First-principles data

LiCa2AuN2 (P42/mnm) by r2SCAN shifted to the HSE06 gap -> calculated excess of the optical onset over the energy gap 0.18 eV, E_onset (direct absorption, α = 10/μm) 2.26 eV, 589 nm absorption coefficient due to k-conserving transitions 5.6 per μm, ideal solar conversion efficiency of a 0.5 micron thick PV cell without phonon-assisted absorption 22.3 %
FeTiF6 (C2) by r2SCAN+U -> magnetization M 0.00 Bohr magnetons per atom
Tl3Pu2HfSe6 (C2/m) by r2SCAN+rVV10 -> electric field gradient Vzz at Hf 4.58 ×10²¹ V/m², EFG asymmetry parameter η at the Hf site 0.82, Hf NQCC (absolute value) 373 MHz, frequency of the uppermost Hf NQR line 74.2 MHz
Sc2Hf3Zn2 (R3m) by r2SCAN -> atomic volume 20.3 Å³ per atom
Ta4GaAlB2 (P-6m2) by r2SCAN -> Al 3p PDOS per atom integrated over occupied states 2.2, normalized first moment of the occupied Al 3p projected density of states about EF -2.88 eV, B 2p PDOS per atom integrated over occupied states 2.5, normalized first moment of the occupied B 2p projected density of states about EF -3.31 eV
Zr4Ni2In5 (P2/m) by r2SCAN -> real permittivity ε′ at 633 nm 3.3, imaginary part of the dielectric constant at a wavelength of 633 nm 22
KYPo2 (R-3m) by r2SCAN+rVV10 -> energy above the convex hull 0.0 meV/atom, cohesive energy (E_coh) 3.92 eV per atom, density ρ 6.07 g/cm3, ΔHf (incl. SOC) -1.278 eV per atom
YNi3ZnAl (P2/m) by r2SCAN -> E_f -0.49 eV per atom
In5Ga4 (C2/m) by r2SCAN -> shortest Ga–Ga bond length 2.61 angstrom, minimum indium–gallium bond distance d_min 2.88 angstrom
Zr3GeN2 (P6_3/mmc) by r2SCAN -> calculated electronic band gap 0.00 eV
Cs2CeCl4F2 (C2/m) by r2SCAN+rVV10 -> Cl 3p PDOS per atom integrated over occupied states 5.5, band center ε_3p − E_VBM of occupied Cl states -0.71 eV, F 2p PDOS per atom integrated over occupied states 5.4, band center ε_2p − E_VBM of occupied F states -2.64 eV
AuRhF5 (C2/c) by r2SCAN -> E_f -1.38 eV per atom